DFT results

Crystal & Space group & System & Method & Result \\
\hline
BaSrAg2Se2F2 & P4mm & (100) surface, ending in BaAgSeF over SrAgSeF and, on the other side, ending in SrAgSeF over BaAgSeF & DFT (r2SCAN) & mean surface energy 0.69 J/m²; filled surface states above valence top 0.50 eV; mean tensile surface stress averaged over directions -0.2 N/m \\
Nb$_3$Al$_2$C & P4$_1$32, #213 & (111) facet, Nb$_3$C$_3$-terminated, with 3 Nb beneath and, on the other side, terminated by 3 Nb, with 3 Al beneath & DFT (r2SCAN) & mean surface energy 2.49 J/m²; mean tensile surface stress averaged over directions 1.1 N/m \\
SrPd$_2$Cu$_3$ & P6/mmm, #191 & (10$\bar{1}$1) facet, Cu-terminated, with Pd beneath and, on the other side, Pd-terminated, with SrCu$_2$ beneath & DFT (r2SCAN) & mean surface energy 1.34 J/m²; mean tensile surface stress averaged over directions 1.0 N/m \\
iron(II) orthogermanate (Fe$_2$GeO$_4$) & I4$_1$/a, #88 & (110) facet, Ge-terminated, with Fe$_2$O$_4$ beneath and, on the other side, Fe$_2$O$_4$-terminated, with Ge beneath & r2SCAN+U & mean surface energy 1.21 J/m²; filled surface states above valence top 0.44 eV; empty surface states below conduction bottom 0.61 eV; mean tensile surface stress averaged over directions 1.8 N/m \\
Ir$_3$Si$_4$ & Pnma, #62 & (100) facet, terminated by a half-occupied layer of Si, with Si and 2 Ir beneath and, on the other side, terminated by a half-occupied layer of Si, with Si and Ir beneath & DFT (r2SCAN) & mean surface energy 2.03 J/m²; mean tensile surface stress averaged over directions 1.5 N/m \\
Nb$_7$S$_8$ & P3m1, #156 & (10$\bar{1}$1) facet, S-terminated, with Nb$_3$S beneath and, on the other side, S-terminated, with 2 S beneath & DFT (r2SCAN) & mean surface energy 0.97 J/m²; mean tensile surface stress averaged over directions 1.6 N/m \\
Ag$_2$Zn$_2$F$_7$ & Fd$\bar{3}$m, #227 & (100) facet, terminated by Ag (out of Ag$_2$Zn$_2$), with 4 F (out of 5 F) and F beneath and, on the other side, terminated by F (out of 5 F), with F, AgZn$_2$ (out of Ag$_2$Zn$_2$) and F beneath & DFT (r2SCAN) & mean surface energy 0.63 J/m²; mean tensile surface stress averaged over directions 0.4 N/m \\
MgRuSn4 & I4/mcm & (101) surface, ending in Sn over Ru and, on the other side, ending in Sn over Mg & DFT (r2SCAN) & mean surface energy 0.98 J/m²; mean tensile surface stress averaged over directions 1.0 N/m \\
L12 TaRh$_3$ & - & (110) facet, TaRh-terminated, with 2 Rh beneath and, on the other side, terminated by 2 Rh, with TaRh beneath & DFT (r2SCAN) & mean surface energy 2.84 J/m²; mean tensile surface stress averaged over directions 1.8 N/m \\
Sc2Rh5ZnB2 & P4/mbm & (100) surface, ending in Rh over B and, on the other side, ending in RhZn over Rh & DFT (r2SCAN) & mean surface energy 2.27 J/m²; mean tensile surface stress averaged over directions 1.5 N/m \\
Mo2Ir3B5 & Imm2 & (031) surface, ending in Ir over B, Ir, B, Ir and 2 B and, on the other side, ending in B over Mo & DFT (r2SCAN) & mean surface energy 3.25 J/m²; mean tensile surface stress averaged over directions 1.8 N/m \\
LaPdIn2 & Cmcm & (001) surface, ending in In over In and, on the other side, ending in LaPd over In & DFT (r2SCAN) & mean surface energy 1.12 J/m²; mean tensile surface stress averaged over directions 0.7 N/m \\